Q: What does DFT-PBE give for WMo3 (P4/mmm)?
A: The volume is 15.8 Å³ per atom.